DFT results

With DFT-r2SCAN, we obtain for a Si dangling bond (backed by two O and one Si) with As in place of the Si near the interface of SiO2 on Si(110) (1.4 Å into the amorphous SiO2 from interface 1) (remark: one site in one model; not checked against measurements) a passivation reaction energy (negative if exothermic) exchanging atoms with grey As and Si (Fermi level at mid-gap of Si) of 1.28 eV.
With r²SCAN+rVV10, we obtain for the etch step *NbO + *Cl → NbOCl(g) (the Nb is an adatom, and takes Cl from the terrace) on Nb(110) with 4.9 Cl per nm² on its terrace (1.23 nm² cell) (remark: not checked against measurements; the open-shell product is less sure) a reaction energy including product desorption of 5.60 eV and a product desorption energy of 5.74 eV.
With DFT-r2SCAN, we obtain for Na3Hg2 intermetallic in P4_2/mnm, no. 136 (r2SCAN structure) an average Fermi velocity of 6.16 ×10⁵ m/s.
Calculations on the reaction Mo(acac)* → Mo(CH3C(O)CHC(CH2)O)* + H* on Mo(111) (acac: acetylacetonate) with optB88-vdW//rev-vdW-DF2 (remark: this method puts whole depositions too far uphill) yield an energy of reaction with all species adsorbed separately of -0.57 eV.
Calculations on wurtzite-structure GaN containing 16.7 at.% calcium and 16.7 at.% hafnium relative to total cations ((0001) film at +2% biaxial strain, one quasi-random Ga32Ca8Hf8N48 cell) with HSE06 on r²SCAN+rVV10 geometries (remark: this method missed its lab check) yield a theoretical E_gap (counting any defect levels) of 2.37 eV.
Calculations on Hf0.5Zr0.5O2:(La,P) in the polar Pca2₁ phase, on 6.25% and 6.25% of cation sites respectively (stress-free, one quasi-random Hf14Zr14La2P2O64 cell) with r²SCAN+rVV10 (remark: the polar phase is strongly distorted; a more distorted form of the stress-free polar phase is lower) yield an effective coordination number (ECN) of La of 6.7, an average first-shell bond length of La of 2.380 Å, an effective coordination number (ECN) of Hf of 6.2, an average first-shell bond length of Hf of 2.114 Å, an effective coordination number (ECN) of Zr of 6.4 and an average first-shell bond length of Zr of 2.141 Å.
With B2GP-PLYP-D3(BJ)//ωB97X-D3(BJ), we obtain for the gas-phase ion-pair formation e⁻ + SeH(iPr) → SeH⁻ + iPr⁺ + e⁻ (remark: not checked against measurements) a thermochemical onset at 0 K of 7.79 eV.
Calculations on a surface N atom (bonded to H and Si, and to Si of the adsorbate; donating an H bond to N; level with the adsorbate-free surface's top heavy atom) beside the adsorbed product of the step N-H* + Si2H6 → N-SiH3* + SiH4 on β-Si3N4(0001) (6.0 NH2/nm², 6.0 NH/nm²) (coverage 0.67 per nm²) with r²SCAN on r²SCAN+rVV10 geometries (remark: the product may have lower forms) yield an initial-state Bader charge of N (no core hole) of -2.03 e and a Bader charge on core-ionised N, counting the hole's positive charge of -1.60 e.
With DFT-HSE06, we obtain for wurtzite-structure AlN containing 25 at.% beryllium and 25 at.% titanium relative to total cations (stress-free, one quasi-random Al24Be12Ti12N48 cell) (remark: the same calculation in r2SCAN+rVV10 missed its lab check; linear only in small strains) an electromechanical coupling coefficient k_t² of 15.9 %.
Calculations on *CHCO → *CHC + *O on Ru(0001) predosed with oxygen to 11.8 atoms nm⁻² (1.02 nm² cell) with rev-vdW-DF2 yield a length of the breaking C-O bond in the transition state of 1.83 Å, an abs(ν_imag) at the TS, rigid slab of 475 cm-1, a Bader charge on the adsorbate in the transition state (net) of -0.97 e and a zero-point energy correction to the forward activation energy of -0.07 eV.
Calculations on the reaction AlH(N(CH3)2)* → Al(N(CH3)2)* + H* on Al-terminated γ-TiAl(110) with RPBE//rev-vdW-DF2 (remark: no saddle, as the path falls straight to the products) yield a ΔE_max of the proposed path vs. adsorbed reactant of 0.40 eV.
Calculations on the addition RuO4(g) + H2(g) → RuH(O)3(OH)(g) with PBE0-D3(BJ)//ωB97X-D3(BJ) (remark: not checked against measurements; a species has a lower, rearranged form) yield a 298 K reaction enthalpy of 42.3 kJ/mol.
With B2GP-PLYP-D3(BJ)//ωB97X-D3(BJ), we obtain for the gas-phase dissociation CF2Cl → CFCl + F (remark: not checked against measurements) a ΔE_diss(0 K) of 4.01 eV.
With r²SCAN-D4//ωB97X-D3(BJ), we obtain for the gas-phase dissociative ionization e⁻ + NHSiMe3 → SiMe3⁺ + NH + 2 e⁻ (parent molecule: trimethylsilylaminyl radical) (remark: not checked against measurements) a thermochemical onset at 0 K of 10.13 eV.
Calculations on an O atom (bonded to 2 In and 2 Zn; 3.64 Å from the defect) at an O vacancy (charge +2; the missing O was bonded to 2 In and 1 Zn; nearest metals In at 2.1 Å, In at 2.4 Å, Zn at 2.7 Å, Ga at 3.1 Å and Zn at 3.4 Å) in amorphous In-Ga-Zn oxide (In:Ga:Zn = 2:1:2) with DFT-r2SCAN (remark: such values missed their lab check; a learned potential made the glass; the sign means little, as η is near 1) yield a ¹⁷O quadrupolar coupling constant C_Q of 2.70 MHz and a quadrupolar asymmetry of 0.92.
With LDA on r²SCAN+rVV10 geometries, we obtain for substitutional Na on the Ba site at the 180° domain wall lying in the (100) plane of tetragonal BaTiO3 (with a and b clamped to SrTiO3, charge -1, defect at (0, 0, 0) of the non-polar parent's cell, one defect per 65 Å² of wall, wall moving held flat) (remark: not checked against measurements; the defect partly reverses its neighbours; uncorrected for its images' field, which can attract the wall; may not be converged with the cell's length) a domain-wall step barrier through the defect, easier direction of 0.376 eV, a barrier to the wall stepping through the defect in the less favourable direction of 0.431 eV, a maximum cumulative energy rise as the domain wall passes the defect, easier direction of 0.432 eV and a ΔE_barrier for the DW to pass the defect, overall, harder direction of 0.433 eV.